Calculated properties

HSEsol gives an isolated sheet of bulk Janus 3R-MoSSe (layer number N = 1) (remark: doubtful) an IP of 6.50 eV.
DFT-PBE predicts that thallium-site lead (Pb_{Tl}) in TlPd2Li in I4/mmm, No. 139 (on 1 of 8 sublattice sites) has a lattice parameter along the a axis of 4.184 Å, a c lattice constant of 7.615 Å, an average distance from the impurity site to the 12 nearest atoms of 2.879 Å and a ΔV/V (per-atom volumes) of 0.207 %.
PET-OMat-S (machine-learned potential) gives a neutral Si vacancy (site 4 of 5) in Ge7Si5 in Cm (36-atom cell, Ge-rich) a formation enthalpy of 2.56 eV.
PW91 gives Ta substituting for Zr (site 1 of 2) in a sheet of Zr2N2ClBr (1 in 8) (remark: doubtful: the moment doesn't fit the electron count, so bands are partly filled on this k-mesh) a total magnetic moment per cell of 0.555 Bohr magnetons and a maximum spin magnetic moment on a single atom of 0.070 Bohr magnetons.